Simulation summary

Formula, Space group, Method, Volume [Å³/atom]
Cr2ZrO7, Pnnm, r2SCAN+U, 18.3